First-principles data

tetragonal CoCuAl3 in I4mm, +2% biaxial strain in (001), no Poisson relaxation | CHGNet 0.3.0 (machine-learned potential) | E(ε) − E(0): 7.392 meV per atom | average in-plane stress (σ_xx + σ_yy)/2 (tensile > 0): 4.260 GPa
rhombohedral MnO in R-3m, under uniaxial strain of -2% in the [11-20] direction | PET-OMat-S (machine-learned potential) (remark: doubtful) | E(ε) − E(0): 2.482 meV per atom | uniaxial stress (tension positive): -3.509 GPa
rhombohedral Ag2Cu2Al in R3m, +1.6% (0001) biaxial strain | EAM (force field) | E(ε) − E(0): 4.117 meV per atom | average in-plane stress (σ_xx + σ_yy)/2 (tensile > 0): 2.619 GPa
monoclinic SnSi3C2Ge2 in Pm, sheared by +3.6% between the [001] and [010] axes | r2SCAN meta-GGA | E(ε) − E(0): 4.274 meV per atom | shear stress: 2.393 GPa
rhombohedral ordered Mg0.5Zn0.5O in R-3m, under uniaxial strain of -1.2% in the [0001] direction | rigid-ion Morse (force field) | E(ε) − E(0): 1.178 meV per atom | uniaxial stress (tension positive): -3.360 GPa
rhombohedral ordered AlSb0.5As0.5 in R3m, -1.6% (0001) biaxial strain | DFT (PBE) | E(ε) − E(0): 5.516 meV per atom | average in-plane stress (σ_xx + σ_yy)/2 (tensile > 0): -2.086 GPa
orthorhombic Li2GeO3 in Cmc21, +1% biaxial strain in (010), no Poisson relaxation | DFT (PBE) | E(ε) − E(0): 1.129 meV per atom | average in-plane stress (σ_xx + σ_yy)/2 (tensile > 0): 1.607 GPa
Sc5InN6 in C2/m, +1% biaxial strain in the (100) plane | WC | E(ε) − E(0): 3.190 meV per atom | average in-plane stress (σ_xx + σ_yy)/2 (tensile > 0): 4.389 GPa